Computed values

Ti2Pd2GeSi (R3m) was studied in DFT-PBEsol, where its conduction-band effective mass equals 1.13 m₀.
Within DFT-PBEsol, AuCuAl2Se4 (I-4) is found to have a conduction-band effective mass of 0.08 m₀.
Mg3Te2S (Cc) was studied in r2SCAN+D4, where its conduction-band effective mass equals 0.22 m₀.
Ba4SrAu2O8 (I4/mmm) was studied in TASK, where its conduction-band effective mass equals 0.82 m₀.
Within WC, B1 CsF (uniaxial [001] strain of +1.6%) is found to have a conduction-band effective mass of 0.41 m₀.
Fr2Rb4IBr5 (C2/m) was studied in DFT-r2SCAN, where its conduction-band effective mass equals 0.38 m₀.
Within r2SCAN+D3(BJ), YBO2Se (Cmc21) is found to have a conduction-band effective mass of 1.16 m₀.
Within DFT-r2SCAN, Au2MgSiS4 (Pmn21) (remark: doubtful) is found to have a conduction-band effective mass of 0.58 m₀.
Within DFT-r2SCAN, BaCu2SiTe3Se (Cm) is found to have a conduction-band effective mass of 0.48 m₀.
Within BEEF-vdW, TlZrS2Cl (P21/m) (remark: doubtful) is found to have a conduction-band effective mass of 1.11 m₀.
Sr2GaPO6 (Fm-3m) was studied in AM05, where its conduction-band effective mass equals 0.24 m₀.
Within WC, Al4P3As (Amm2) is found to have a conduction-band effective mass of 0.30 m₀.
Within LDA (VWN), KGaO2 (P63/mmc) is found to have a conduction-band effective mass of 0.32 m₀.
Ba3In2O5Se (P4/mmm) was studied in revTPSS, where its conduction-band effective mass equals 0.18 m₀.
KRbCaZn2Se4 (Cm) was studied in optB88-vdW, where its conduction-band effective mass equals 0.21 m₀.
CsRbK2BeAs2 (R3m) was studied in TM, where its conduction-band effective mass equals 0.28 m₀.
Within DFT-PBEsol, Ti3Pt3Sn2Si (P3m1) is found to have a conduction-band effective mass of 0.59 m₀.
Li5AgSb2O8 (P-4) was studied in DFT-HSE06, where its conduction-band effective mass equals 0.45 m₀.
NaBaBi (F-43m) was studied in DFT-r2SCAN, where its conduction-band effective mass equals 0.18 m₀.
Al3B2P5 (R3m) was studied in DFT-PBEsol, where its conduction-band effective mass equals 0.35 m₀.
Within DFT-PBEsol, Au3TaSe2Te2 (Cmm2) is found to have a conduction-band effective mass of 0.23 m₀.
MgInAlO4 (R3m) was studied in r2SCAN+rVV10, where its conduction-band effective mass equals 0.32 m₀.
PbMg5Se6 (C2/m) was studied in DFT-r2SCAN, where its conduction-band effective mass equals 0.41 m₀.
K3RbMg4Bi4 (I4mm) was studied in SCAN, where its conduction-band effective mass equals 0.07 m₀.
Within WC, CsAg2Br3 (Immm) is found to have a conduction-band effective mass of 0.27 m₀.
As2SSe2 (C2/m) was studied in DFT (LDA), where its conduction-band effective mass equals 0.11 m₀.
Na2Sn2O5 (C2/m) was studied in DFT-r2SCAN, where its conduction-band effective mass equals 0.33 m₀.
Within WC, Ba2LaBiO6 (R-3) is found to have a conduction-band effective mass of 0.50 m₀.
Zn3MoO6 (R3) was studied in DFT-r2SCAN, where its conduction-band effective mass equals 0.91 m₀.
CsGeFBr2 (P21/m) was studied in DFT-PBEsol (remark: doubtful), where its conduction-band effective mass equals 0.55 m₀.
C2ZnN2S2 (P21/c) was studied in r2SCAN+D3(BJ), where its conduction-band effective mass equals 0.95 m₀.
Rb2MgC2O6 (R-3m) was studied in TPSS, where its conduction-band effective mass equals 1.15 m₀.